DFT results

## Co2PtNi [Cmmm], -1.5% uniaxial strain along [001]
vdW-DF-C09 results
magnetization M: 1.1 μ_B/atom

## NaCrO2 [C2/m], +3% axial strain along [001] at fixed cross-section
PBEsol results
mean distance to the closest neighbouring atom: 2.099 angstrom
shortest Cr–X distance (X in the first shell): 2.008 angstrom
first-shell Cr bond distance (max.): 2.016 angstrom

## B4SbP3 [P-43m], (110) biaxial strain, ε_∥ = +3%, ε_⊥ = 0
PBE+D3(BJ) results
hole conductivity effective mass (directional harmonic mean): 0.292 m_0

## Co2RuPtCu4 [P4mm]
LDA results
magnetization M: 0.2 μ_B/atom

## CuAu-type InGaP2, under uniaxial strain of -0.75% in the [110] direction
GFN1-xTB (tight binding) results
V/N: 24 Å³/atom

## Ge4SSeTe2 [Pm]
rev-vdW-DF2 results
V/N: 25 Å³/atom

## SnPtS2Se2 [P3m1]
HSE06@PBE results
calculated smallest valence-to-conduction band gap at the same k-point: 1.864 eV

## SnSi2O6 [C2]
PBE+SOC results
hole conductivity effective mass (directional harmonic mean): 2.961 m_0

## WSSe [P-3m1]
LDA results
elastic tensor component C33: 76.78 GPa
elastic tensor component C44: 27.84 GPa
VRH Poisson's ratio: 0.196

## KTlAl2F8 [Cmmm], under biaxial strain of +1% in the (001) plane
HSE06@PBE results
calculated smallest valence-to-conduction band gap at the same k-point: 7.240 eV

## CuGaCl2Br2 [Cm]
PBE+D3(BJ) results
ΔE_f: -0.8 eV/atom

## Ga2B3N3P2 [Cm], at 5 gigapascals
WC results
hole conductivity effective mass (directional harmonic mean): 0.376 m_0

## ZnSnCSe [I212121]
HSE06 results
calculated VBM–CBM gap: 0.6 eV

## Ti4C3N [Pm-3m], +3% uniaxial strain along [001]
PBE results
N(E) within ~0.2 eV of E_F: 0.223 states/eV per atom

## Ga3AlN4 [P-43m], under uniaxial strain of -1% in the [111] direction
PBE results
static k value: 10

## Ge2Si [P3m1]
PBEsol results
Voigt–Reuss–Hill shear modulus: 51.96 GPa
E_VRH: 125.5 GPa
elastic tensor component C11: 148.0 GPa
elastic tensor component C12: 38.02 GPa
elastic tensor component C13: 29.35 GPa